Al2STe2 (Imm2) by DFT-PBEsol => static dielectric constant 9.9
As2MgZn2 (P-3m1, #164), at the lattice parameters of MgZn2P2 by DFT-HSE06 (remark: without LO-TO splitting) => highest zone-center phonon 271 cm-1
In2CuO4 (P4/ncc) by DFT-HSE06 (remark: not the ground state) => formation energy -1.28 eV/atom
Ca2FP (Pmmn, #59), (001) plane strained biaxially by +2% by DFT-r2SCAN => energy relative to the unstrained cell 5.661 meV/atom, mean in-plane stress, positive in tension 2.065 GPa
Al3Si (Pm-3m, #221), at the lattice parameters of Al3Ge by DFT-PBEsol => electron-phonon coupling constant λ 1.149, electrons' mean free path at 300 K 6.695 nm
IrKTe2 (P-3m1, #164) by DFT-PBEsol => volume 27.7 Å³/atom
Cd6S5Se (P-3m1, #164) by WC => density of states within about 0.4 eV of the Fermi level 0.172 states/eV per atom
As2Bi6La3Sb (C2/m, #12), (010)-plane biaxial strain: +1%, cell clamped out of plane by DFT-r2SCAN => lowest optical phonon at the zone centre (negative if imaginary) 16.27 cm⁻¹
BiIn4P3 (Amm2, #38) by SOGGA (remark: without LO-TO splitting) => highest zone-center phonon 302 cm-1
Ni2PtY3 (P4/mmm, #123) by DFT-r2SCAN => density 8.078 g/cm³, mean distance to the nearest neighbour 2.946 Å, lattice constant a 3.403 Å, lattice constant c 10.28 Å, mean distance from the Pt site to its 8 nearest neighbours 2.984 Å
B2Mo2W (P4/mbm, #127) by DFT-r2SCAN => density 11.56 g/cm³, mean distance to the nearest neighbour 2.206 Å, lattice constant a 6.023 Å, lattice constant c 3.146 Å, mean distance from the Mo site to its 6 nearest neighbours 2.375 Å
PtSiTi (F-43m, #216), pressure: 2 GPa by DFT (LDA) => theoretical smallest direct gap 1.681 eV
Rh3CuIn4 (P4/mmm) by rev-vdW-DF2 => formation energy -0.26 eV/atom
ordered Mg0.2Cd0.8Se (I-4m2, #119) by DFT-r2SCAN => lowest optical phonon at the zone centre (negative if imaginary) 35.51 cm⁻¹, mean electronic relative permittivity 5.940, long-wavelength refractive index (mean over directions) 2.437
AgCuGeS4Zn (I-4, #82) by DFT-HSE06 => theoretical smallest direct gap 1.607 eV, hole mass (harmonic mean over directions) 0.452 m_e
Hf5Ni (P4/mmm) by MACE-MPA-0 (machine-learned potential) => lowest optical phonon at the zone centre (negative if imaginary) 47.03 cm⁻¹
Ga2SSe3Zn (P1, #1) by DFT-r2SCAN => lattice constant a 5.498 Å, lattice constant b 5.516 Å, lattice constant c 6.636 Å, density 4.805 g/cm³, mean distance to the nearest neighbour 2.357 Å, mean distance from Se to its 3 nearest neighbours 2.432 Å
SnTe (P63mc, #186) by rVV10 => density of states within about 0.2 eV of the Fermi level 0.055 states/eV per atom
CdO (Fm-3m) by DFT-r2SCAN (remark: doubtful: the gap is so narrow that the bands may be crossed or inverted) => theoretical band gap 0.10 eV [experimental value: optical gap = 2.5 eV]
HfPt6Si4 (P-6m2, #187) by DFT-r2SCAN => density 14.45 g/cm³, mean distance to the nearest neighbour 2.441 Å, lattice constant a 7.224 Å, lattice constant c 3.717 Å, mean distance from the Hf site to its 12 nearest neighbours 2.979 Å
Pd8Zr (I4/mmm, #139) by PET-OMat-S (machine-learned potential) => formation energy -0.44 eV/atom
Ba2CaO3 (Immm, #71), at the lattice parameters of Ba2SrO3 by DFT-HSE06 => theoretical smallest direct gap 3.604 eV
KAlSe2 (I-42d) by DFT-PBEsol => electron effective mass 0.25 m_e
MoCo4Al3 (P4/mmm) by DFT-HSE06 => transverse speed of sound in a polycrystal 3.785 km/s, elastic Debye temperature 537.3 K